Calculated properties

Within r²SCAN, Cs8Ta7SbF48 (R-3) is found to have a computed band-gap energy of 7.03 eV.

Bi₂Ba₂K₄O (I4/mmm, no. 139) was studied in HSE06, where its computed band-gap energy equals 1.23 eV.

Sr3SnSeS3 (Cm) was studied in HSE06, where its computed band-gap energy equals 1.77 eV.

Within HSE06, AgLiO (P6̄m2, no. 187) is found to have a computed band-gap energy of 0.82 eV.

WOBr₄ (I4, no. 79) was studied in HSE06, where its computed band-gap energy equals 1.88 eV.

Ba₄Sb₃Te₅F₇ (P3m1, no. 156) was studied in r2SCAN+rVV10, where its computed band-gap energy equals 0.44 eV.

Within DD-RSH-CAM with spin-orbit coupling, NaInTe2 (I-42d) is found to have a computed band-gap energy of 2.49 eV.

RaHI (P4/nmm) was studied in DD-r2SCANH with spin-orbit coupling, where its computed band-gap energy equals 4.61 eV.

Sn₃Y₄ (I4̄3d, no. 220) was studied in r²SCAN, where its computed band-gap energy equals 0.00 eV.

Within r2SCAN+rVV10, TiK₂Se₂S (C2/c, no. 15) is found to have a computed band-gap energy of 1.24 eV.

Li₂WO₆Te (R3, no. 146) was studied in HSE06, where its computed band-gap energy equals 4.20 eV.

Within HSE06, Sn₂ZrO₆ (P3̄1m, no. 162) is found to have a computed band-gap energy of 5.02 eV.